Calculated properties

Within TASK on r2SCAN+rVV10 geometries, Mo-site-doped 2H-MoS2 (P63/mmc) with an atomic ratio V/(Mo + V) of 4.17% (7.7×10²⁰ cm⁻³) (layered crystal in bulk form, neutral dopant superlattice, r2SCAN+rVV10 cell parameters of the undoped host, SOC excluded) (remark: not checked against measurements) is found to have a doping-induced valence band edge shift (aligned at the host cores) of 0.096 eV, an unfolded weight at the valence band edge E_v of 96 %, a fraction of the valence band edge state on vanadium of 5.6 %, a doping-induced conduction band edge shift (aligned at the host cores) of 0.036 eV, a retained spectral weight at the conduction band minimum (CBM) of 97 % and a V share of the CB edge of 1.2 %.
a freestanding (101)-oriented monoclinic HfO2 (P21/c) thin film with a thickness of 8 cation layers (before adsorption) was studied in PBEsol in Quantum ESPRESSO on r2SCAN+rVV10 geometries (remark: not checked against measurements), where its surface energy per unit area (mean of both faces) equals 1.74 J m-2.